formula	space group	system	method	remark	result
COOH/Ru(0001) precovered with hfac at a density of 1.3 nm⁻²	-	1.59 nm² cell, hfac: hexafluoroacetylacetonate	r2SCAN+rVV10//rev-vdW-DF2	the same calculation in rev-vdW-DF2 missed its lab check on clean surfaces	reaction energy to form it from the gases H2O, CH4 and H2 1.03 eV
vacant Ge site near the interface between a SiO2 layer and the underlying Si0.75Ge0.25(001) held at the in-plane lattice constant of Si	-	6.1 Å into the Si0.75Ge0.25 from interface 2, at a site bonded to 1 Ge + 3 Si, Fermi level at the VBM of Si0.75Ge0.25, against Ge	r2SCAN	one site in one model; a nearby site is lower; a lower state of another sort isn't counted; not converged with the cell's size; not checked against measurements	formation energy, charge state -1 3.87 eV; formation energy, charge state -2 4.48 eV
interstitial O in amorphous Ga-Zn oxide (Ga:Zn = 5:1)	-	at a site where it rests at charge 0 as a peroxide ion, with O bonded to Ga at 1.89 Å, and O bonded to Ga at 1.93 Å, Ga at 1.96 Å, Fermi level at the conduction band minimum, against ½O2	r2SCAN	a learned potential made the glass; not checked against measurements, and a related check on crystals missed; one site in one model	formation energy of the defect in the -2 charge state -1.82 eV
OC(O)CCO adsorbed on the Ir (100) facet	-	-	rev-vdW-DF2	this method missed its lab check	reaction energy to form it from the gases H2O, CH4 and H2 4.52 eV
fluorine interstitial close to the amorphous HfO2/amorphous InGaZn4O7 interface	-	0.4 Å into the amorphous InGaZn4O7 from interface 2, bonded to 2 Hf at charge +1, bonded to 1 Hf at charge -1, Fermi level at the VBM of amorphous InGaZn4O7, against F2 molecules	HISS	one site in one model; includes a wider rearrangement of the stack; the defect moves or rebonds away from this site; not converged with the cell's size; not checked against measurements	formation energy, charge state 0 -0.59 eV
Nb-on-Hf substitutional defect near the amorphous HfO2/amorphous SiO2 heterointerface	-	0.2 Å into the amorphous HfO2 from interface 2, at a site bonded to 7 O, Fermi level at the VBM of amorphous HfO2, against bcc Nb and hcp Hf	r2SCAN	one site in one model; includes a wider rearrangement of the stack; not converged with the cell's size; not checked against measurements	formation energy, charge state -3 13.83 eV; formation energy, charge state -4 18.47 eV
CH2NC adsorbate on the Al/Ru-terminated RuAl(110) facet	-	-	RPBE//rev-vdW-DF2	the same calculation in rev-vdW-DF2 missed its lab check	reaction energy to form it from the gases CH4, NH3 and H2 3.55 eV
cyclo[C(CH)CCHCHCH] species on Si-terminated ZrSi2(021) (indexed in the c < a < b cell)	-	-	optB88-vdW//rev-vdW-DF2	the same calculation in rev-vdW-DF2 missed its lab check	formation energy (reference species: CH4(g), H2(g)) 5.84 eV
fluorine-on-oxygen substitutional defect in In2O3 (amorphous)	-	at an O site originally bonded to In at 2.10 Å, In at 2.18 Å, In at 2.21 Å, In at 2.22 Å, Fermi level at the conduction band minimum, against ½F2 and ½O2	HSE06	a learned potential made the glass; not checked against measurements; one site in one model	formation energy of the defect in the +1 charge state -1.59 eV
an In vacancy near the interface of Al2O3 on In-terminated InP(001)	-	0.2 Å into the InP from interface 1, the upper cation-terminated (001) face of InP against Al2O3, at a site bonded to 3 O + 2 P, Fermi level at the VBM of InP, against tetragonal In	HISS	one site in one model; not converged with the cell's size; a hybrid's energy for a metal is a doubtful reference; not checked against measurements	formation energy, charge state -3 7.36 eV
hydrogen interstitial close to the amorphous La2O3/amorphous SiO2 interface	-	1.6 Å into the amorphous La2O3 from interface 2, bonded to 1 La + 1 O at charge +1, bonded to 4 La at charge -1, Fermi level at the VBM of amorphous La2O3, against H2 molecules	r2SCAN	one site in one model; not checked against measurements	formation energy, charge state +1 -2.60 eV
adsorbed NH2 on NiAl(110) (mixed Al/Ni termination, NH precoverage 6.4 nm⁻²)	-	0.94 nm² cell	r2SCAN+rVV10//rev-vdW-DF2	the same calculation in rev-vdW-DF2 missed its lab check on clean surfaces	formation energy (reference species: NH3(g), H2(g)) -0.59 eV; E_ads − E_ads(clean surface), positive if weaker -0.13 eV
SiFCH3* on Si-terminated HfSi(210) (cell axes b < c < a)	-	-	r2SCAN+rVV10//rev-vdW-DF2	the same calculation in rev-vdW-DF2 missed its lab check	ΔE_form (ref. CH4(g), SiH4(g), HF(g), H2(g)) -1.67 eV
CH2CH2CH2CH2CH2CH2CH2CH ring adsorbed on Rh(100)	-	-	rev-vdW-DF2	this method missed its lab check	formation energy (reference species: CH4(g), H2(g)) 5.09 eV
SiHI2 adsorbed on Si-terminated Mo3Si(110) precovered with 5.9 O per nm²	-	1.35 nm² cell	RPBE//rev-vdW-DF2	the same calculation in rev-vdW-DF2 missed its lab check on clean surfaces; the layer rearranges into a higher form than its reference, and a lower one may exist	reaction energy to form it from the gases HI, SiH4 and H2 -1.69 eV
OH on Cl-precovered Mo(321) (7.2 Cl/nm²)	-	1.11 nm² cell	rev-vdW-DF2	this method missed its lab check on clean surfaces	formation energy (reference species: H2O(g), H2(g)) -1.39 eV; E_ads − E_ads(clean surface), positive if weaker 0.41 eV
N on O's site near the interface of SiO2 on the polar faces of 4H-SiC	-	0.9 Å into the amorphous SiO2 from interface 1, the Si face, (0001), of 4H-SiC against SiO2, at a site bonded to 2 Si, Fermi level at the VBM of 4H-SiC, against N2 molecules and O2 molecules	HISS	one site in one model; not checked against measurements	formation energy, charge state 0 5.45 eV; formation energy, charge state -1 6.94 eV
interstitial H near the interface of pseudomorphic Ge on Si(001)	-	0.0 Å into the Si from interface 1, bonded to 1 Ge + 1 Si at charge +1, bonded to 1 Si at charge -1, Fermi level at the VBM of Ge, against H2 molecules	HSE06	one site in one model; not checked against measurements	formation energy, charge state +1 1.79 eV; formation energy, charge state 0 1.92 eV; formation energy, charge state -1 1.59 eV
interstitial oxygen in amorphous indium gallium oxide (In:Ga = 1:5)	-	at a site where it rests at charge 0 as a peroxide ion, with O bonded to Ga at 2.00 Å, Ga at 2.09 Å, and O bonded to Ga at 1.87 Å, Ga at 1.99 Å, Fermi level at the conduction band minimum, against ½O2	HSE06	a learned potential made the glass; not checked against measurements, and a related check on crystals missed; one site in one model	formation energy of the defect in the -2 charge state -1.59 eV
(O2)_i in amorphous In–Ga–Zn–O (In:Ga:Zn = 1:1:2)	-	at a site beside a void where it rests at charge 0 as a triplet O2 molecule, with O bonded to no metal, and O bonded to no metal, Fermi level at the conduction band minimum, against O2 gas	HSE06	a learned potential made the glass; not checked against measurements, and a related check on crystals missed; without dispersion; one site in one model; includes a lasting rearrangement of the glass	formation energy of the defect in the -1 charge state 0.52 eV; formation energy of the defect in the -2 charge state 0.02 eV
Ta(CH3)2(NH)Cl2 adsorbed on (10-11)-oriented ε-TaN terminated by nitrogen atoms	-	-	optB88-vdW//rev-vdW-DF2	the same calculation in rev-vdW-DF2 missed its lab check; some starts fell apart, so it may be short-lived	E_form (ref. Ta(s), CH4(g), HCl(g), NH3(g), H2(g)) -4.89 eV
CH3N(CH2)CHC(CH2)O adsorbed on Ni/Si-terminated NiSi(010) (axes b < a < c)	-	-	rev-vdW-DF2	this method missed its lab check	ΔE_form (ref. CH4(g), H2O(g), NH3(g), H2(g)) 3.44 eV
Cu(vtms) adsorbed on Al/Cu-terminated η2-CuAl(001) (axes b < c < a)	-	vtms: vinyltrimethylsilane, SiC5H12	optB88-vdW//rev-vdW-DF2	the same calculation in rev-vdW-DF2 missed its lab check	formation energy w.r.t. Cu(s) + CH4(g) + SiH4(g) + H2(g) 2.02 eV
O vacancy near the interface of SiO2 on relaxed Si0.25Ge0.75(001)	-	3.1 Å into the amorphous SiO2 from interface 1, at a site bonded to 2 Si, Fermi level at the VBM of Si0.25Ge0.75, against O2 molecules	HSE06	one site in one model; not checked against measurements	formation energy, charge state 0 5.61 eV
an O vacancy near the interface of amorphous ZrO2 on amorphous SiO2	-	3.0 Å into the amorphous ZrO2 from interface 2, at a site bonded to 4 Zr, Fermi level at the VBM of amorphous ZrO2, against O2 molecules	HISS	one site in one model; not checked against measurements	formation energy, charge state +1 1.20 eV; formation energy, charge state 0 6.27 eV
N vacancy close to the GaN(1-100)/Si3N4 interface	-	5.2 Å into the amorphous Si3N4 from interface 2, at a site bonded to 3 Si, Fermi level at the VBM of GaN, against N2 molecules	r2SCAN	one site in one model; its rebonding leaves an atom further out short of a bond; not checked against measurements	formation energy, charge state +3 -4.26 eV; formation energy, charge state +2 -2.06 eV
near-interface Ga vacancy in a pseudomorphic Al0.5Ga0.5N/GaN(0001) heterostructure	-	3.5 Å into the Al0.5Ga0.5N from interface 2, the N face, (000-1), of GaN against Al0.5Ga0.5N, at a site bonded to 4 N, Fermi level at the VBM of GaN, against α-Ga	HISS	one site in one model; a hybrid's energy for a metal is a doubtful reference; not checked against measurements	formation energy, charge state 0 8.08 eV; formation energy, charge state -1 9.58 eV; formation energy, charge state -2 11.65 eV; formation energy, charge state -3 14.14 eV
tetragonal Al3Ru2	I4/mmm	neutral Al vacancy defect, rich limits set by the pure elements or spontaneous vacancies, ignoring other compounds	optB86b-vdW on r2SCAN geometries	not checked against measurements	E_f (Ru-rich) 1.87 eV; E_f (Al-rich) 2.98 eV
Zr(cyclo[CCHCHCHCH])(CH3)2Cp adsorbed on Al-terminated D023-ZrAl3(110)	-	-	RPBE//rev-vdW-DF2	the same calculation in rev-vdW-DF2 missed its lab check	E_form (ref. Zr(s), CH4(g), H2(g)) 12.92 eV
Ga-on-Hf substitutional defect near the amorphous HfO2/amorphous InGa3Zn2O8 heterointerface	-	0.5 Å into the amorphous HfO2 from interface 1, at a site bonded to 6 O, Fermi level at the VBM of amorphous InGa3Zn2O8, against α-Ga and hcp Hf	HSE06	one site in one model; not converged with the cell's size; a hybrid's energy for a metal is a doubtful reference; not checked against measurements	formation energy, charge state 0 7.26 eV; formation energy, charge state -1 8.48 eV
a Ge vacancy near the interface of SiO2 on Si0.5Ge0.5(001) strained to Si	-	2.0 Å into the Si0.5Ge0.5 from interface 2, at a site bonded to 1 Ge + 3 Si, Fermi level at the VBM of Si0.5Ge0.5, against Ge	HSE06	one site in one model; the defect moves or rebonds away from this site; includes a wider rearrangement of the stack; not converged with the cell's size; not checked against measurements	formation energy, charge state 0 2.18 eV; formation energy, charge state -1 3.22 eV
Zn-on-Hf substitutional defect near the amorphous HfO2/amorphous In3GaZn2O8 heterointerface	-	2.0 Å into the amorphous HfO2 from interface 1, at a site bonded to 8 O, Fermi level at the VBM of amorphous In3GaZn2O8, against hcp Zn and hcp Hf	r2SCAN	one site in one model; not checked against measurements	formation energy, charge state +1 8.97 eV